Simulation summary

Task: estimate the DFT-r2SCAN result for TaBaO3 (space group Pm-3m) (+1% (111) biaxial strain).
Answer: lattice constant a 4.111 Å, density 8.759 g/cm³, mean distance to the nearest neighbour 2.222 Å, shortest distance from Ta to its first shell of neighbours 2.055 Å, longest distance from Ta to its first shell of neighbours 2.055 Å and strain normal to the (111) plane -0.914 %

Task: estimate the DFT-PBEsol result for ZrHfCa2O6 (space group P4/mmm) (under 10 GPa pressure).
Answer: lattice constant a 5.667 Å, lattice constant c 4.007 Å, density 5.752 g/cm³, mean distance to the nearest neighbour 2.165 Å and mean distance from the Ca site to its 12 nearest neighbours 2.834 Å